First-principles data

PBEsol (partly with r²SCAN force constants) + T-matrix and Boltzmann transport run on 3C-silicon carbide, carbon-site chlorine (Cl_C), defect charge +2, spin moment 1 μB, 1×10²⁰ defects per cm³, phonon-electron scattering not included (remark: the same calculation in r2SCAN missed its lab check on dopants that give free carriers; the defect's scattering is probably a little low; leaves out scattering by the defect's spin or reorientation; may not be converged in the phonon mesh; from a small supercell, whose images affect the defect strongly) finished: lattice thermal conductivity at 300 K with a boundary scattering length of 20 nm = 28.1 W/mK, lattice thermal conductivity at 300 K with a boundary scattering length of 100 nm = 59.2 W/mK, lattice thermal conductivity at 300 K with a boundary scattering length of 1000 nm = 105 W/mK
PBEsol (partly with r²SCAN force constants) + T-matrix and Boltzmann transport run on wurtzite zinc oxide, interstitial sodium atom (Na_i), q = +1, defect density 1×10²⁰ cm⁻³, without phonon-carrier scattering (remark: the same calculation in r2SCAN missed its lab check on dopants that give free carriers; the defect's scattering is probably a little low) finished: lattice thermal conductivity perpendicular to the c axis at 300 K = 31.6 W/mK, lattice thermal conductivity along the c axis at 300 K = 35.2 W/mK